Computed values

Formula  Symmetry  System  measured  Theory  Result
C4H8N10O8  P-1  -  -  HSE06+BSE  binding energy of the lowest Q = 0 exciton 2.165 eV; spectral position of the lowest-energy bright exciton 2.181 eV
Ba2Bi2O7  C2/m  -  -  HSE06+BSE  binding energy of the lowest Q = 0 exciton 1.162 eV; spectral position of the lowest-energy bright exciton 1.763 eV; E_onset (α = 10 μm⁻¹) 1.757 eV
Ca3Ga2O6  I4/mmm  -  -  G0W0+BSE  binding energy of the lowest Q = 0 exciton 0.606 eV; R(589 nm) 11.13 %; index of refraction n for 589 nm light 2.001
C3H12GaN  R3m  at a pressure of 2 GPa  -  HSE06+BSE  binding energy of the lowest Q = 0 exciton 1.695 eV; spectral position of the lowest-energy bright exciton 5.324 eV; BSE refractive index at 589 nm 1.761
Kr  P63/mmc  +1% uniaxial strain along [1-100]  Kr (solid, Fm-3m): exciton binding energy = 1.53 eV (depends on the exciton model applied); unstrained Kr (solid, Fm-3m): refractive index = 1.367 (at 589 nm, 67 K)  HSE06+BSE  binding energy of the lowest Q = 0 exciton 2.024 eV; spectral position of the lowest-energy bright exciton 6.617 eV; BSE refractive index at 589 nm 1.449
CsCaClBr2  Cmcm  -  -  HSE06+BSE  binding energy of the lowest Q = 0 exciton 0.954 eV; spectral position of the lowest-energy bright exciton 5.135 eV; BSE refractive index at 589 nm 1.881
IF5  Cmc21  -  -  HSE06+BSE  binding energy of the lowest Q = 0 exciton 2.920 eV; spectral position of the lowest-energy bright exciton 3.694 eV; BSE refractive index at 589 nm 1.607
HfSi5N8  I-4  (001) biaxial strain, ε = +1%  -  G0W0+BSE  binding energy of the lowest Q = 0 exciton 0.450 eV; BSE refractive index at 589 nm 2.292
AgNCO  R3m  -  -  G0W0+BSE  binding energy of the lowest Q = 0 exciton 0.725 eV; BSE refractive index at 589 nm 1.825
KCuC2N2  R-3m  -  -  HSE06+BSE  binding energy of the lowest Q = 0 exciton 2.328 eV; spectral position of the lowest-energy bright exciton 2.372 eV
elpasolite Cs2ScAgBr6  -  -  -  HSE06+BSE  binding energy of the lowest Q = 0 exciton 1.042 eV; spectral position of the lowest-energy bright exciton 3.371 eV; BSE refractive index at 589 nm 2.070
VS2H  R3m  +1% uniaxial strain parallel to [1-100]  -  G0W0+BSE  binding energy of the lowest Q = 0 exciton 0.145 eV; spectral position of the lowest-energy bright exciton 2.915 eV; BSE refractive index at 589 nm 3.983